Simulation summary

Co monomer on Cu(111) with a quarter of the first-layer atoms replaced by Mg by transition-state theory on RPBE with r2SCAN+rVV10's prefactor (remark: not checked against measurements; the added element's arrangement is assumed) -> rate constant k_hop(25 °C) per path, easiest direction 180 s⁻¹, rate constant k_hop(100 °C) per path, easiest direction 22000 s⁻¹, rate constant k_hop(250 °C) per path, easiest direction 5.6e+06 s⁻¹, rate constant k_hop(400 °C) per path, easiest direction 1.2e+08 s⁻¹
a single Mo adatom on two layers of pseudomorphic Ag on Pt(111) by transition-state theory on r2SCAN+rVV10 with PBEsol's prefactor (remark: not checked against measurements; the slab's magnetism may be an artefact; the added element's arrangement is assumed; only a scale, as the barrier is under 3 kT) -> rate constant k_hop(25 °C) per path, easiest direction 6.6e+11 s⁻¹, rate constant k_hop(100 °C) per path, easiest direction 7.6e+11 s⁻¹, rate constant k_hop(250 °C) per path, easiest direction 9e+11 s⁻¹, rate constant k_hop(400 °C) per path, easiest direction 9.9e+11 s⁻¹
Na adatom on Ru(0001) by transition-state theory on RPBE with r2SCAN+rVV10's prefactor (remark: the same calculation in r2SCAN+rVV10 missed its lab check on barriers; only a scale, as the barrier is under 3 kT) -> rate constant k_hop(25 °C) per path, easiest direction 5.8e+11 s⁻¹, rate constant k_hop(100 °C) per path, easiest direction 6.3e+11 s⁻¹, rate constant k_hop(250 °C) per path, easiest direction 6.9e+11 s⁻¹, rate constant k_hop(400 °C) per path, easiest direction 7.2e+11 s⁻¹
isolated Co adatom on a pseudomorphic Cu monolayer on Ir(111) by transition-state theory on r2SCAN+rVV10 (remark: not checked against measurements; the added element's arrangement is assumed) -> rate constant k_hop(25 °C) per path, easiest direction 9.8e+10 s⁻¹
single Au atom adsorbed on the Al(111) surface at a biaxial tensile strain of 1.5% by transition-state theory on PBEsol with r2SCAN+rVV10's prefactor (remark: not checked against measurements; only a scale, as the barrier is under 3 kT) -> rate constant k_hop(100 °C) per path, easiest direction 9.9e+10 s⁻¹, rate constant k_hop(250 °C) per path, easiest direction 2.1e+11 s⁻¹, rate constant k_hop(400 °C) per path, easiest direction 3.3e+11 s⁻¹